DFT (r2SCAN) gives a Si dangling bond (backed by three O) near the interface of SiO2 on Si(111) (4.8 Å into the amorphous SiO2 from interface 2, total charge 0, reaction: Si• + H2 → Si-H + H) (remark: one path at one site in one model; the same calculation in HSE06 missed its lab check) an IS energy referenced to the separated reactants, neutral dangling bond and gas-phase H₂ of 0.11 eV, an energy at the top of the minimum-energy path relative to the unreacted neutral dangling bond and isolated H₂ of 0.46 eV, an energy of the final state with respect to the neutral dangling bond plus free H₂ of 0.31 eV and an energy of the separated products relative to the separated reactants of 0.38 eV.
hybrid DFT (HSE06) predicts that an N dangling bond (backed by two Ga and one Al) near the interface of Si3N4 on the polar faces of Al0.25Ga0.75N (0.8 Å into the Al0.25Ga0.75N from interface 2, the N face, (000-1), of Al0.25Ga0.75N against Si3N4, total charge 0, reaction: N• + H2 → N-H + H) (remark: one path at one site in one model; the released atom ends up bonded, not free; not checked against measurements) has an IS energy referenced to the separated reactants, neutral dangling bond and gas-phase H₂ of 0.19 eV, an energy of the final state with respect to the neutral dangling bond plus free H₂ of -0.36 eV and an energy of the separated products relative to the separated reactants of -0.34 eV.